compound	symmetry	case	method	remark	(+1/0) thermodynamic transition level above the valence band edge [eV]	(+1/0) thermodynamic transition level below the conduction band edge [eV]
C	Fd-3m	O on C's site, net spin 1 μB at charge +1 and 0 μB at charge 0	HSE06	the spin is unsure; may be a broken-symmetry spin state	2.08	3.22